Computed values

crystal & symmetry & case & theory & result \\
\hline
KZnAs (potassium zinc arsenide) & No. 194 & electron carriers & r2SCAN+SOC & peak τ-scaled power factor σS²/τ at 300 K under the constraint abs(S) ≥ 100 μV K⁻¹ 1.6 ×10¹⁰ W/(m K² s); peak τ-scaled power factor σS²/τ at 600 K under the constraint abs(S) ≥ 100 μV K⁻¹ 4.5 ×10¹⁰ W/(m K² s) \\
CdSiN2 & No. 122 & electron carriers & r2SCAN+SOC & max. power factor/τ (T = 300 K) 2.3 ×10¹⁰ W/(m K² s); max. power factor/τ (T = 600 K) 6.3 ×10¹⁰ W/(m K² s); max. power factor/τ (T = 900 K) 11 ×10¹⁰ W/(m K² s) \\